Simulation summary

Within DFT (r2SCAN), CuTiSe2 (space group Cm) is found to have a ρ_calc of 5.75 g/cm3, a decomposition energy (negative if stable) of 85 meV per atom, a cohesive energy of 4.30 eV per atom and an electronic density of states at the Fermi level N(EF) of 0.30 per eV per atom.

Within DFT (r2SCAN), Sc2GaN3 (space group P63mc, hexagonal) is found to have a ρ_calc of 4.78 g/cm3, a decomposition energy (negative if stable) of 161 meV per atom and a cohesive energy of 5.72 eV per atom.

Within DFT (r2SCAN), Cs3TmSb2 (space group Ibam, orthorhombic) is found to have a ρ_calc of 4.46 g/cm3 and a decomposition energy (negative if stable) of -31 meV per atom.

RuO3 (space group R-3c, rhombohedral) was studied in r2SCAN+rVV10, where its ρ_calc equals 5.78 g/cm3, its decomposition energy (negative if stable) equals 135 meV per atom, its cohesive energy equals 4.62 eV per atom and its electronic density of states at the Fermi level N(EF) equals 0.41 per eV per atom.

bertrandite Be4Si2O7(OH)2 was studied in DFT (r2SCAN), where its ρ_calc equals 2.62 g/cm3, its decomposition energy (negative if stable) equals -7 meV per atom and its cohesive energy equals 5.87 eV per atom. In the lab, it shows a density of 2.6 g/cm³ (bertrandite, 298 K).

LuCu6O8 (space group Pm-3) was studied in r2SCAN+U, where its ρ_calc equals 6.96 g/cm3, its decomposition energy (negative if stable) equals 132 meV per atom and its electronic density of states at the Fermi level N(EF) equals 0.17 per eV per atom.

Within DFT (r2SCAN), Mn2B (space group Cmcm) is found to have a ρ_calc of 6.63 g/cm3, a decomposition energy (negative if stable) of 37 meV per atom, a cohesive energy of 4.49 eV per atom and an electronic density of states at the Fermi level N(EF) of 0.49 per eV per atom. Experimentally, Mn2B (phase not stated) has a density of 7.2 g/cm³.

CoF4 (space group R-3m, rhombohedral) was studied in r2SCAN+U, where its ρ_calc equals 3.07 g/cm3.

Within r2SCAN+U, VP2O7 (space group Pbca, orthorhombic) is found to have a ρ_calc of 2.85 g/cm3 and a decomposition energy (negative if stable) of 35 meV per atom.

Within r2SCAN+rVV10, TiRu2O7 (space group P42/mmc, tetragonal) is found to have a ρ_calc of 4.95 g/cm3, a decomposition energy (negative if stable) of 123 meV per atom and a cohesive energy of 5.47 eV per atom.

Within r2SCAN+U, MgCrW2O8 (space group Cmmm) is found to have a ρ_calc of 7.33 g/cm3.

V4AlC4 (space group I4/m, tetragonal) was studied in DFT-PBEsol, where its ρ_calc equals 5.28 g/cm3, its decomposition energy (negative if stable) equals 100 meV per atom and its electronic density of states at the Fermi level N(EF) equals 0.38 per eV per atom.

Ni6Cu2Ge7Si (space group Pm, monoclinic) was studied in r2SCAN+rVV10, where its ρ_calc equals 7.85 g/cm3, its cohesive energy equals 4.62 eV per atom and its electronic density of states at the Fermi level N(EF) equals 0.337 per eV per atom.

Within DFT (r2SCAN), B1 YS is found to have a ρ_calc of 4.76 g/cm3, a cohesive energy of 5.80 eV per atom and an electronic density of states at the Fermi level N(EF) of 0.448 per eV per atom. In experiments on it, the density is 4.95 g/cm³ (cubic, theoretical density).

Within r2SCAN+U, AlVMoO4 (space group Imma, orthorhombic) is found to have a ρ_calc of 5.23 g/cm3.

Ti2Co2NiCuIn2 (space group P-4m2, tetragonal) was studied in DFT-PBEsol, where its ρ_calc equals 8.50 g/cm3, its decomposition energy (negative if stable) equals 40 meV per atom and its electronic density of states at the Fermi level N(EF) equals 0.68 per eV per atom.

Within DFT (r2SCAN), LaYGa2O6 (space group C2/c, monoclinic) is found to have a ρ_calc of 5.90 g/cm3 and a cohesive energy of 6.06 eV per atom.

Within r2SCAN+rVV10, Mn2CrSbS6 (space group P-1, triclinic) is found to have a ρ_calc of 3.93 g/cm3, a decomposition energy (negative if stable) of 106 meV per atom and a cohesive energy of 3.91 eV per atom.

VNi3P3 (space group Pbca, orthorhombic) was studied in r2SCAN+rVV10, where its ρ_calc equals 6.21 g/cm3, its decomposition energy (negative if stable) equals 56 meV per atom, its cohesive energy equals 4.92 eV per atom and its electronic density of states at the Fermi level N(EF) equals 0.32 per eV per atom.

AlOsO4 (space group C2/m) was studied in DFT (r2SCAN), where its ρ_calc equals 7.94 g/cm3, its decomposition energy (negative if stable) equals -5 meV per atom and its cohesive energy equals 5.86 eV per atom.

Within r2SCAN+U, YNi2F7 (space group Pnma, orthorhombic) is found to have a ρ_calc of 4.78 g/cm3 and a decomposition energy (negative if stable) of 42 meV per atom.

Within DFT (r2SCAN), Ti6MnC6N (space group R-3, rhombohedral) is found to have a ρ_calc of 5.16 g/cm3, a decomposition energy (negative if stable) of 51 meV per atom, a cohesive energy of 6.80 eV per atom and an electronic density of states at the Fermi level N(EF) of 0.18 per eV per atom.

AgCuFeCrO4 (space group Pmc21, orthorhombic) was studied in r2SCAN+U, where its ρ_calc equals 6.09 g/cm3 and its decomposition energy (negative if stable) equals 29 meV per atom.

BaSrYTaO6 (space group P42/n, tetragonal) was studied in DFT (r2SCAN), where its ρ_calc equals 6.71 g/cm3, its decomposition energy (negative if stable) equals 12 meV per atom and its cohesive energy equals 6.76 eV per atom.